Computed values

1. tetragonal Pt8Ge (I4/mmm): r2SCAN elastic tensor component C11 341 GPa, elastic tensor component C12 194 GPa, elastic tensor component C13 233 GPa, elastic tensor component C33 290 GPa, elastic tensor component C44 66.8 GPa, elastic tensor component C66 24.9 GPa
2. orthorhombic Zr2ZnBaN4 (Cmcm): r2SCAN elastic tensor component C44 89.6 GPa, elastic tensor component C55 101 GPa, elastic tensor component C66 33.7 GPa